First-principles data

* Sn6In12Zn4BeMnSb24 [P1]: r²SCAN+rVV10 volume 32.7 Å³/atom
* cinnabar HgTe: G0W0@r²SCAN (with r²SCAN's spin-orbit coupling added) calculated least direct gap by G0W0 with spin-orbit coupling 1.01 eV, calculated excess of the least direct gap over the band gap by G0W0 with spin-orbit coupling 0.07 eV
* (01-12) Ba23HgSb8B8O24 surface [P3m1]: r2SCAN meta-GGA surface energy 0.63 J/m2
* beta-CdC2O4: r²SCAN+rVV10 formation energy -1.31 eV/atom